| formula | case | theory | remark | ¹⁴N isotropic hyperfine coupling constant [MHz] | dipolar hyperfine coupling T of ¹⁴N (A∥ = A_iso + 2T) [MHz] | ¹⁴N NQCC [MHz] | ηQ | spin density integrated over the atom's Voronoi cell [electrons] | local s-channel spin population (PAW-sphere projection) [electrons] |
|---|---|---|---|---|---|---|---|---|---|
| wurtzite AlN | defect pair of the H interstitial and Zr at the Al position, charge +1, spin 1/2, about Cs symmetry, nucleus: N with 4 Al at 1.89 to 1.90 Å, 2.29 Å from the atom with the most spin | hybrid DFT (HSE06) | this charge is never the stable one | 8.59 | 3.66 | -0.10 | 0.14 | 0.066 | 0.004 |